HSE12s predicts that MoCo in P4/mmm has a density of states within about 0.4 eV of the Fermi level of 0.504 states/eV per atom. r2SCAN gives monoclinic Li2YRhO4 (lithium yttrium rhodium oxide) in P2/m, #10 a volume of 10.5 Å³ per atom. HSE06 gives rhombohedral RbScSe2 (rubidium scandium selenide) in R-3m, #166 a calculated smallest direct gap of 3.151 eV. OFR2 gives tetragonal Co2 Ge1 La1 P1 in I4mm, #107 a net magnetic moment of 0.30 μB per atom. r2SCAN+rVV10 gives cubic TiMn2Ga intermetallic in Fm-3m, #225 (-1.2% biaxial strain in the (001) plane) (remark: doubtful) a density of states within about 0.2 eV of the Fermi level of 0.747 states/eV per atom, a mean Fermi velocity of 3.929 10⁵ m/s, a spin polarisation near the Fermi level of -21.42 %, a largest spin moment on one atom of 3.125 μB, an energy relative to the unstrained cell of 1.635 meV/atom and a mean in-plane stress, positive in tension of -1.265 GPa. PET-OMAD-S (machine-learned potential) predicts that orthorhombic Ti2TaNbC4 (titanium tantalum niobium carbide) in Pmmm, #47 has a volume of 10.5 Å³ per atom. PET-OMat-S (machine-learned potential) gives monoclinic Al2 As3 P1 Sr3 in C2, #5 a volume of 26.9 Å³ per atom. PBEsol+DMFT gives Ag2CrO2 in P-3m1 a calculated band gap of 0.00 eV.